DFT results

According to rVV10, RuMnTe₄ (#10) has a ΔH_f of -0.12 eV/atom.
At the rigid-ion Morse (force field) level, CAS2 (CaAl₂Si₂O₈) (#147) shows a VRH shear modulus G of 50.28 GPa, a polycrystalline Young's modulus (Hill) of 131.2 GPa, a single-crystal elastic constant C11 of 198.3 GPa, a single-crystal elastic constant C12 of 97.99 GPa, a single-crystal elastic constant C13 of 59.61 GPa and a single-crystal elastic constant C33 of 184.1 GPa. Experimentally, CaAl2Si2O8 (Ca-feldspar, P-1) has a Young's modulus of 99 GPa. Experimentally, CaAl2Si2O8 (anorthite, P-1) has a shear modulus of 39.9 GPa (single crystal, 298 K, isotropic average).
According to MACE-MPA-0 (machine-learned potential), Zr4C2SSe (P-6m2) has a ΔH_f of -1.29 eV/atom.
According to DFT (PBEsol), ordered Sr₀.₅Ca₁.₅PbSnO₆ (#1) has an orientationally averaged electronic relative permittivity ε_r,∞ of 5.300 and an orientationally averaged refractive index in the long-wavelength limit of 2.302.
According to r2SCAN meta-GGA, BaNiSn₂Ge (#107) has a ΔH_f of -0.48 eV/atom.
At the BEEF-vdW level, gold(II) fluoride (AuF₂) (#64) (remark: doubtful: it relaxed to a cell whose proportions differ from the given one's by over 8%) shows a volume of 18.1 A^3/atom.
At the r2SCAN meta-GGA level, V₅Fe (#65) shows a volume of 12.5 A^3/atom.
According to r2SCAN meta-GGA, BeO (P63/m) (remark: doubtful: two programs disagree under PBEsol) has an average linear thermal expansion coefficient at 300 K of 3.931 ppm/K and a Grüneisen parameter at 300 K of 0.766. In the lab, BeO (P63mc) shows a linear thermal expansion coefficient of 7.5 10⁻⁶/K (substrate ceramic) and a Grüneisen parameter of 1.27.
According to HSE06 hybrid DFT, Ni2SiO4 (Fd-3m) (+3% biaxial strain in the (111) plane) has a theoretical VBM–CBM gap of 4.33 eV.
According to MACE-MPA-0 (machine-learned potential), GaBPSb (#24) has a volume of 19.2 A^3/atom.
At the HSE06 hybrid DFT level, ordered CdS₀.₂Te₀.₈ (#82) shows a lowest zone-center optical phonon frequency (negative if imaginary) of 43.59 cm-1.
According to DFT (PBEsol), Zr₆PdSi₂ (#189) (remark: without LO-TO splitting) has a maximum zone-center phonon frequency (no LO-TO splitting) of 313 cm-1.
According to DFT (PBEsol), Sc₃Tl₂InTe₆ (#12) has a volume of 29.7 A^3/atom.
At the MS-PBEl level, TiVPd₈ (#83) shows a N(E) within ~0.4 eV of E_F of 0.883 states/eV per atom, a spin polarisation in the vicinity of the Fermi level of 10.18 % and a largest on-site spin moment of 1.641 Bohr magnetons.
According to r2SCAN meta-GGA, Zn₃Ge₃P₃Sb₂As (#8) has a highest phonon frequency at q = 0 for the cell used in the calculation of 370.2 cm-1 and a mixing energy relative to ZnGePAs and ZnGePSb in the R3m structure of 0.128 meV per atom.
At the DFT-LDA level, InBiOTe (#67) (at 1.5 GPa) shows a N(E) within ~0.2 eV of E_F of 0.444 states/eV per atom.